Calculated properties

crystal, symmetry, case, theory, remark, ⁶⁹Ga isotropic hyperfine coupling [MHz], ⁶⁹Ga anisotropic hyperfine parameter b (A∥ = a + 2b) [MHz]
GaN, -, "substitutional Na on the Ga site (NaGa), charge -1, spin 1/2, about Cs symmetry, nucleus: Ga with 4 N at 1.94 to 1.96 Å, 3.44 Å from the atom with the most spin, mean of 2 alike", DD-PBE0 on HSE06 geometries, the isotropic part lacks core polarization, -4.94, 0.41
β-Ga2O3, C2/m, "interstitial N, charge 0, spin 1/2, about C1 symmetry, nucleus: Ga with 6 O at 1.90 to 2.07 Å, 2.72 Å from the atom with the most spin", DD-PBE0 on HSE06 geometries, the isotropic part lacks core polarization, 123, 7.25